Calculated properties

Q: What does r2SCAN+rVV10 give for AuO (C2/m, monoclinic)?
A: The m_h* (DOS) is 2.3 mₑ, the valence band effective density of states N_v at 300 K is 9e+19 cm^-3 and the energy separation between the two highest valence bands is 1.74 eV.